Computed values

According to MS0, SnSi7 [R3m] (-2% biaxial strain in the (0001) plane) has a V/N of 21.1 A^3/atom.

According to PET-OMAD-S (machine-learned potential), Hf₂TiSiO₈ [I-4m2] has a V/N of 11.3 A^3/atom.